First-principles data

NiFeSnO4 (Imma) by r2SCAN+U -> net magnetization 0.00 Bohr magnetons per atom
Nb4MoMn (P4/mmm) by r²SCAN -> ω$_p$ 6.25 eV, root mean square (RMS) electron velocity on the Fermi surface 6.47 ×10⁵ m/s, bulk resistivity × electron mean free path 8.61 ×10⁻¹⁶ Ω m², lowest plasma frequency ω$_p$ 4.60 eV, Drude plasma energy (maximum over directions) 6.93 eV, ρλ along the most favorable axis 6.99 ×10⁻¹⁶ Ω m²
Au$_4$LaCa$_2$Sr (R$\bar{3}$m, #166) by r²SCAN -> d$_{NN}$(La–Au) 3.12 Å, d$_{NN}$(Ca–Au) 3.16 Å, d$_{NN}$(Sr–Au) 3.24 Å
Al$_7$Ga$_6$ (C2/m, #12) by r²SCAN -> average Ga Bader charge -0.38 e, average Al Bader charge 0.33 e
NiPt5Zn6 (P2/m) by r²SCAN -> real part of the dielectric function at 633 nm -5.5, ε$_2$ at 633 nm 15
OsAsTe (P2$_1$/c, #14) by r²SCAN -> mean Bader basin volume V$_{Bader}$ of Os 18.2 Å³, mean Bader basin volume V$_{Bader}$ of As 18.2 Å³, mean Bader basin volume V$_{Bader}$ of Te 23.9 Å³
CsAuPaS3 (Cmcm) by r2SCAN+rVV10 -> electron effective mass for density of states calculations 11 m₀, CB effective density of states at 300 K 8.6e+20 cm^-3, energy separation to the next conduction band of the same spin 0.00 eV, DOS effective mass m*$_{DOS}$ (holes) 25 m₀, effective density of states in the valence band at 300 K 3.1e+21 cm^-3, spacing between the uppermost valence band and the next one of like spin 0.00 eV
NiCo$_3$La$_4$ (Pmm2, #25) by r²SCAN -> maximum spin moment within an atomic sphere 1.53 μB
Al$_4$Ag (I4/mmm, #139) by r²SCAN -> average Ag Bader charge -0.77 e, average Al Bader charge 0.19 e
UNi4Al (F-43m) by r²SCAN -> net magnetization 0.09 Bohr magnetons per atom
YbGeTe$_3$ (P$\bar{3}$1m, #162) by r2SCAN+rVV10 -> bulk resistivity times mean free path along the axis where the product is largest 65.2 ×10⁻¹⁶ Ω m²
Sr$_3$VB$_3$O$_9$ (R$\bar{3}$, #148) by r2SCAN+U -> per-atom electron population of the occupied V(3d) states 3.1, centroid of the occupied V 3d PDOS (E$_{VBM}$ = 0) -2.19 eV, per-atom electron population of the occupied B(2p) states 1.0, centroid of the occupied B 2p PDOS (E$_{VBM}$ = 0) -5.71 eV, per-atom electron population of the occupied O(2p) states 5.1, centroid of the occupied O 2p PDOS (E$_{VBM}$ = 0) -3.97 eV
PtMnI$_6$ (P$\bar{3}$1m, #162) by HSE -> calculated bandgap energy 1.55 eV
LaBaNaH$_6$ (P3, #143) by r2SCAN shifted to the HSE06 gap -> refractive index perpendicular to the c axis at 589 nm 2.02, index of refraction for c-polarized light (589 nm) 2.04
CsNaThO3 (P21/m) by r2SCAN shifted to the HSE06 gap -> direct absorption edge (α = 1 μm⁻¹) 4.93 eV, calculated E$_{onset}$ − E$_g$ 0.63 eV, direct absorption edge (α = 10 μm⁻¹) 5.37 eV, optical absorption coefficient for vertical transitions at a wavelength of 589 nm 0.00 per μm, η$_{max}$ of an ideal 0.5 μm thick solar cell (direct transitions only) 0.0 %
C14H22N2NiO4S4 (P-1) by r2SCAN+rVV10 -> formation enthalpy -0.30 eV atom⁻¹